Calculated properties

Ta2RuV2N5 in P3m1, no. 156 by PBEsol (remark: without LO-TO splitting) -> highest zone-center phonon 651 cm⁻¹
ordered InGa0.5Al0.5O3 in P-6m2, no. 187, at 10 GPa by r2SCAN -> computed smallest direct gap 3.170 eV
ordered Cd0.5Hg0.5Se in P-4m2, no. 115 by PBEsol+D3(BJ) (remark: doubtful: it includes the strain energy of another functional's geometry) -> energy of mixing from CdSe and HgSe in the F-43m structure 4.155 meV/atom
Ba2CaLaSb2 in P-4m2, no. 115 by HSE06 -> volume 39 Å³ per atom
ScTi4Cu in P4/mmm, no. 123 by PET-MAD-S 1.6 (machine-learned potential) (remark: doubtful: it relaxed to a cell whose proportions differ from the given one's by over 8%) -> lowest optical phonon at the zone centre (negative if imaginary) 103.9 cm⁻¹
Pt3Rh in Pm-3m, no. 221 by PET-OMat-S (machine-learned potential) -> formation energy 0.0 eV per atom
ordered AgBr0.2I0.8 in I4/mmm, no. 139, +1% biaxial strain in the (110) plane by DSH+SOC -> computed smallest direct gap 3.445 eV
GaAl4BAs6 in Cm by GFN1-xTB (tight binding) -> volume 20 Å³ per atom